Calculated properties

formula  symmetry  functional  magnetisation μ_0M [T]  spin polarization at the Fermi level [%]
SrMo6S8  R-3  r²SCAN  0.071  -19